First-principles data

zinc-blende BeSe [F-43m], Li on Be's site, in the growth that favours it most / r2SCAN with HSE06 band edges (remark: further charges may be stable) / formation energy with the Fermi level at midgap 0.15 eV
Ag$_{3}$Cu$_{3}$P$_{2}$S$_{8}$ [No. 1], copper vacancy defect, Wyckoff 1a (0.49, 0.86, 0.75), at the chemical potential limit that most favors the defect / r2SCAN with HSE06 band edges / formation energy with the Fermi level at midgap -0.63 eV